According to DFT-LDA, a neutral O interstitial in Ti6NiBi2 (space group P31m) (27-atom cell, from the pure elements) (remark: doubtful: it includes the strain energy of another functional's geometry) has a formation energy of -4.91 eV. At the DFT (r2SCAN) level, a neutral C interstitial in Sr2MgIn7 (space group P-4m2) (30-atom cell, from the pure elements) shows a formation energy of 3.28 eV. At the r²SCAN+SOC level, the neutral indium self-interstitial ($\mathrm{In_{i}}$) in Sr-Ag-In compound Sr$_6$AgIn (space group C2/m) (32-atom cell, from the pure elements) (remark: doubtful: it includes the strain energy of another functional's geometry) shows a formation energy of -0.63 eV. According to hybrid DFT (HSE06), neutral antisite iodine on the bromine sublattice ($\mathrm{I_{Br}}$) in a sheet of ordered BiOBr$_{0.5}$I$_{0.5}$ (24-atom cell, from the pure elements) (remark: doubtful: it includes the strain energy of another functional's geometry) has a formation energy of 0.44 eV. At the r²SCAN+D3(BJ) level, a neutral yttrium vacancy defect ($\mathrm{Vac_{Y}}$) (next to 2 Ga, 6 Rh and 6 Y) in Y-Rh-Ga compound Y$_6$Rh$_5$Ga (space group C2/m) (24-atom cell, from the pure elements) (remark: doubtful: it includes the strain energy of another functional's geometry) shows a formation energy of 2.10 eV. At the DFT (PBEsol) level, a neutral arsenic vacancy defect ($\mathrm{Vac_{As}}$) (site 2 of 2) in Y$_6$As$_3$TeS$_2$ (space group C2/m) (36-atom cell, from the pure elements) (remark: doubtful: it relaxed to a cell whose proportions differ from the given one's by over 8%) shows a formation energy of 3.67 eV. At the DFT (r2SCAN) level, a neutral aluminum vacancy defect ($\mathrm{Vac_{Al}}$) in Zr$_2$Al$_2$Si$_2$C$_5$ (space group R-3m) (33-atom cell, from the pure elements) shows a formation energy of 4.14 eV. According to r²SCAN+D3(BJ), a neutral selenium vacancy defect ($\mathrm{Vac_{Se}}$) (site 3 of 5) in ordered Ga$_{0.5}$Al$_{0.5}$Te$_{0.375}$Se$_{0.625}$ (space group P3m1) (48-atom cell, from the pure elements) has a formation energy of 4.16 eV. At the hybrid DFT (HSE06) level, a neutral mercury vacancy defect ($\mathrm{Vac_{Hg}}$) (next to 1 S and 3 Se) in ordered HgS$_{0.25}$Se$_{0.75}$ (space group Pmm2) (32-atom cell, from the pure elements) (remark: doubtful: it includes the strain energy of another functional's geometry) shows a formation energy of 2.84 eV. At the DFT (PBEsol) level, a neutral indium vacancy defect ($\mathrm{Vac_{In}}$) (next to 1 In, 2 S and 1 Se) in a sheet of ordered InSe$_{0.5}$S$_{0.5}$ (32-atom cell, from the pure elements) shows a formation energy of 2.72 eV. According to DFT (r2SCAN), a neutral Ta vacancy (15-fold site) in Ta4IrC2 (space group P21/m) (28-atom cell, from the pure elements) has a formation energy of 3.72 eV. According to r²SCAN+D3(BJ), a neutral selenium vacancy defect ($\mathrm{Vac_{Se}}$) (site 1 of 4) in TaPt$_2$S$_2$Se$_4$ (space group P3m1) (36-atom cell, from the pure elements) has a formation energy of 1.94 eV. According to DFT (r2SCAN), a neutral In-on-Ca antisite in Ca2Au3InAl4 (space group P-4m2) (30-atom cell, from the pure elements) has a formation energy of 2.59 eV. According to DFT-LDA, a neutral bromine vacancy defect ($\mathrm{Vac_{Br}}$) (site 1 of 3) in AgPbBr$_3$ (silver lead bromide) (space group Pm) (35-atom cell, from the pure elements) (remark: doubtful: it includes the strain energy of another functional's geometry) has a formation energy of 3.25 eV. At the hybrid DFT (HSE06) level, a neutral cadmium vacancy defect ($\mathrm{Vac_{Cd}}$) (site 4 of 4) in Cd$_4$SnS$_3$Te$_2$ (space group Cm) (30-atom cell, from the pure elements) (remark: doubtful: it includes the strain energy of another functional's geometry) shows a formation energy of 0.76 eV. According to DFT (PBEsol), a neutral Se vacancy (next to 1 Ta and 2 Zr) in a sheet of HfZrTa2Se8 (36-atom cell, from the pure elements) has a formation energy of 2.32 eV. At the DFT (PBEsol) level, neutral antisite silver on the calcium sublattice ($\mathrm{Ag_{Ca}}$) in Ca-Mg-La-Ag compound CaMg$_2$LaAg$_4$ (space group R-3m) (32-atom cell, from the pure elements) shows a formation energy of 0.86 eV. According to DFT (PBEsol), a neutral platinum vacancy defect ($\mathrm{Vac_{Pt}}$) (site 1 of 3) in Ba$_2$Pt$_4$NiGe$_3$ (barium platinum nickel germanide) (space group P-4m2) (30-atom cell, from the pure elements) has a formation energy of 1.39 eV. At the PBEsol+SOC level, a neutral gold vacancy defect ($\mathrm{Vac_{Au}}$) in Nb-Au compound NbAu$_2$ (space group I4/mmm) (27-atom cell, Nb-rich) shows a formation energy of 1.56 eV. According to hybrid DFT (HSE06), a neutral magnesium vacancy defect ($\mathrm{Vac_{Mg}}$) in Mg-Zn-Ga compound Mg$_2$ZnGa$_9$ (space group P4/mmm) (24-atom cell, from the pure elements) (remark: doubtful: it includes the strain energy of another functional's geometry) has a formation energy of 0.48 eV. According to DFT (PBEsol), a neutral mercury vacancy defect ($\mathrm{Vac_{Hg}}$) in NaHgSe (sodium mercury selenide) (space group C2/m) (24-atom cell, from the pure elements) (remark: doubtful: the cell, or its vacuum, may be too small for this result) has a formation energy of 0.91 eV. According to DFT-LDA, a neutral indium vacancy defect ($\mathrm{Vac_{In}}$) (site 3 of 8) in ordered InTe$_{0.375}$Se$_{0.5}$S$_{0.125}$ (space group P3m1) (48-atom cell, from the pure elements) (remark: doubtful: it includes the strain energy of another functional's geometry) has a formation energy of 2.99 eV. At the hybrid DFT (HSE06) level, a neutral copper vacancy defect ($\mathrm{Vac_{Cu}}$) in Ca-Au-Cu compound CaAu$_{10}$Cu$_2$ (space group P-1) (26-atom cell, from the pure elements) (remark: doubtful: it includes the strain energy of another functional's geometry) shows a formation energy of 0.87 eV. At the PET-OMat-S (machine-learned potential) level, a neutral nickel vacancy defect ($\mathrm{Vac_{Ni}}$) in Mn-Ni-Zn compound MnNi$_2$Zn (space group Fm-3m) (32-atom cell, from the pure elements) shows a formation energy of 1.09 eV.